Rb2Ag2HfS4 (space group C222, no. 21) by r²SCAN+rVV10 => magnetic moment per atom 0.0 Bohr magnetons per atom
TlLaTe4 (space group P4/nbm) by r2SCAN => magnetic moment per atom 0.0 Bohr magnetons per atom
ZrRh (space group Pnma) by r2SCAN => magnetic moment per atom 0.0 Bohr magnetons per atom
TbPdAs (space group Pnma, no. 62) by r2SCAN (remark: 4f moments left out) => magnetic moment per atom 0.0 Bohr magnetons per atom
Al53SbN54 (space group R3) by r2SCAN => magnetic moment per atom 0.0 Bohr magnetons per atom
SiSe2 (space group I-42d) by r²SCAN+rVV10 => magnetic moment per atom 0.0 Bohr magnetons per atom
NiB31N32 (space group C2, no. 5) by r²SCAN+rVV10 => magnetic moment per atom 0.0 Bohr magnetons per atom
BaLa2O4 (space group Fd-3m, no. 227) by HSE06 => magnetic moment per atom 0.0 Bohr magnetons per atom